First-principles data

Q: What does hybrid DFT (HSE06) give for an unsaturated bond on a Si atom bonded to three other Si atoms, close to the interface of HfO2 on Si(001) (0.7 Å into the Si from interface 2, the lower (001) face of Si against HfO2, total charge 0, reaction: Si• + H2S → Si-SH + H) (remark: one path at one site in one model; the released atom ends up bonded, not free; the reactants have a lower arrangement; not checked against measurements)?
A: The energy of the initial state with respect to the neutral dangling bond plus free H2S is 0.49 eV.